Calculated properties

crystal; space group; method; theoretical band gap [eV]
Sn2Ge3Se2Te3; C2/m, no. 12; revTPSS; 0.00